Formula; Symmetry; System; Method; Remark; Result
EuAg5; F-43m; -; PBEsol; -; net moment 1.19 μB per atom
ScFr₃F₆; I4/m; -; r2SCAN; -; "density 5.944 g/cm³; mean distance to the nearest neighbour 2.335 Å; lattice constant a 6.809 Å; lattice constant c 9.979 Å; mean distance from the Sc site to its 6 nearest neighbours 2.027 Å"
In₃Rh₂; P3̄m1; P = 16 GPa; HSE06; -; calculated band gap 0.00 eV
WV; Cmmm; at the lattice parameters of TaW; LDA; -; calculated band gap 0.00 eV
GeAlSbSe; P3m1; -; rVV10; -; "hole mass (harmonic mean over directions) 0.218 m_e; shear modulus (Hill average) 16.70 GPa; Young's modulus (Hill average) 42.22 GPa; elastic constant C11 82.89 GPa; elastic constant C12 20.70 GPa"
GeHfO₃; P2₁/m; -; PET-OMat-S (machine-learned potential); without LO-TO splitting; top optical phonon 656 cm⁻¹
CuHf₂ZrN; P4/mmm; -; PBEsol; -; energy of formation -0.76 eV per atom
SiH3Br; Cmc21; at 2 GPa; r2SCAN; -; calculated band gap 5.01 eV
ZnHg5Se4Te2; P3m1; -; PBEsol; without LO-TO splitting; top optical phonon 180 cm⁻¹
Ir2GeSb; Pmc21; -; PBEsol; -; resistivity at 300 K 20.4 μΩ cm
SnMoW; I4/mmm; P = 4.5 GPa; r2SCAN+rVV10; -; volume 18.1 Å³ per atom
CdBeSSe; Pmn21; +1.6% biaxial strain in the (001) plane; TASK; -; calculated smallest direct gap 3.420 eV
AlZr₄C₂As; P6̄m2; -; PBEsol; without LO-TO splitting; top optical phonon 557 cm⁻¹
Cu₂SiSTeSe; P2₁; -; r2SCAN; -; mean distance from the Si site to its 4 nearest neighbours 2.318 Å
SnAl₂MgO₆; R3; -; r2SCAN; -; "lattice constant a 5.011 Å; lattice constant c 13.39 Å; density 5.010 g/cm³; mean distance to the nearest neighbour 1.902 Å"
Rb4RuO4; C2/m; +1.12% shear strain between [100] and [010]; r2SCAN+D3(BJ)-ATM; -; "largest spin moment on one atom 1.125 μB; energy relative to the unstrained cell 0.072 meV/atom; shear stress 0.099 GPa"
CuIr₂Y₃; P4/mmm; -; WC; -; calculated band gap 0.00 eV
NS; P2₁/c; P = 6 GPa; HSE06+BSE; doubtful: a label or description may not fit the structure that was computed; binding energy of the lowest direct exciton 0.406 eV
SrHgSi; P63/mmc; +1.6% uniaxial strain along [0001]; PBEsol; doubtful: the k-mesh, or the interpolation on it, may be too coarse; uniaxial stress, positive in tension 0.662 GPa
AuTlI₂; C2/m; uniaxially strained by +0.5% along [001]; WC; -; calculated band gap 1.69 eV
Cr₅Ti; C2/m; -; RPA@r2SCAN; -; energy of formation 0.00 eV per atom
1T-VSe2; P-3m1; +0.8% biaxial strain in the (0001) plane; SCAN; -; net moment 0.35 μB per atom
BiO2; C2/c; -; LDA; without LO-TO splitting; top optical phonon 633 cm⁻¹
AlB₃As₄; R3m; P = 10 GPa; HSE06; doubtful; calculated smallest direct gap 1.854 eV